First-principles data

manganese vanadium aluminum oxide (MnVAlO4) (Imma) by PBE+U => theoretical k-mesh bandgap (can be wider than the actual bandgap, values under 0.1 eV given as 0) 1.93 eV